Computed values

With DFT-PBEsol, we obtain for Al$_3$NPAs [P3m1, no. 156] (-1% uniaxial strain along [1-100]) a strain energy E$_s$ of 0.306 meV atom⁻¹ and a σ (uniaxial, tension positive) of -0.735 GPa.

With DFT-PBEsol, we obtain for Na$_2$LiSbS$_4$ [P-42m, no. 111] (remark: doubtful) a directionally averaged hole effective mass (harmonic mean) of 3.803 m_e.

With DFT-r2SCAN, we obtain for Nb$_3$VO$_{10}$ [P1, no. 1] (remark: doubtful: the cells may differ in a second way, such as a distortion that only some of them made, so their differences needn't come from the stated change) a highest Γ-point phonon frequency of the simulation cell of 1023 cm-1.

Calculations on Hf3NbC4 [P4/mmm] with DFT-PBEsol yield a ΔH$_f$ of -0.92 eV atom⁻¹.